Simulation summary

[DD-PBE0 on HSE06 geometries] C (Fd-3m), Be on C's site next to Sn on C's site, charge -1, spin 1/2, about C3v symmetry, nucleus: C with 4 C at 1.52 to 1.57 Å and 1 Be at 2.06 Å, 2.06 Å from the atom with the most spin, mean of 3 alike: isotropic ¹³C hyperfine coupling a = 22.2 MHz, axial ¹³C hyperfine coupling b (A∥ = a + 2b) = 2.08 MHz, net spin on the atom (in its Voronoi cell) = 0.023 electrons